SOGGA11 run on Na2ScCrSe4 (P2/m), neutral Na vacancy (site 2 of 2), 32-atom cell, from the pure elements (remark: doubtful: it includes the strain energy of another functional's geometry) finished: defect formation enthalpy ΔHf = 2.2 eV
AM05 run on MgCd4S3Te2 (100) (No. 119), 8.6 Å slab finished: ionization energy = 5.4 eV